Computed values

MACE-MPA-0 (machine-learned potential) gives the CuAuTe(0 1 0) surface (Cmcm) (d_slab = 4.4 Å) a surface formation energy of 0.19 J m⁻².

LAK gives indium substituting for silicon in ordered Ta3Ge0.5Si0.5 (Pm-3) (1 in every 4 substituted) (remark: doubtful: it includes the strain energy of another functional's geometry) an energy of substitution of 1.21 eV.

PBEsol gives the AlGaO3(11-20) surface (R3c) (d_slab = 7.3 Å) an ionization energy of 7.08 eV.

r2SCAN gives Sn4Ge2HfSiO16 (Fmmm) a me* of 0.27 m_0.

optB86b-vdW gives the hexagonal MoP(11-20) surface (d_slab = 6.5 Å) (remark: doubtful: it includes the strain energy of another functional's geometry) a surface formation energy of 2.69 J m⁻².

PBEsol gives B2 CoFe (Pm-3m) a unit cell dimension a of 2.802 Å. In the lab, CoFe (Pm-3m) shows a = 2.85 Å (B2, 298 K).

PBE+D3(BJ) gives HfSnSe2Te2 (Pm) a unit cell dimension a of 6.455 Å, a lattice parameter b of 3.810 Å, a lattice constant c of 6.949 Å, a crystal density of 6.902 g/cm³, a mean nearest-neighbor separation of 2.744 Å and a ∠(a, c) of the conventional cell of 90.51 deg.

PET-MAD-S 1.6 (machine-learned potential) predicts that Si4GeC3 (P-43m) has a bulk modulus B0 of 165 GPa.